Computed values

We ran transition-state theory on r²SCAN+rVV10 on the reaction Ru(tmm)(CO)3 → Ru(tmm)(CO)2* + CO (Ru(tmm)(CO)3 = tricarbonyl(trimethylenemethane)ruthenium) at a full inhibitor layer of HCOOH (bound by HCOOH + OH* → CHO2* + H2O; 4.1 per nm²) on amorphous SiO2 with 4.1×10¹⁴ OH/cm² (1.45 nm² cell, gas at 10 Pa) (remark: not checked against measurements; an unconfirmed saddle; one patch of a glass that a learned potential made; the slab has a lower form; with estimated vibrations) and found that its Arrhenius activation energy referenced to the adsorbed state at 250 °C is 1.76 eV, its log10(A / s⁻¹) for the reaction from the adsorbed state at 250 °C is 11.9, its log10 of the rate constant from the adsorbed state in s⁻¹ at 250 °C is -5.0, its log10(k_−1/s⁻¹) for the reverse step at 250 °C is 11.8 and its log10 of the reactive uptake coefficient at 250 °C is -18.5.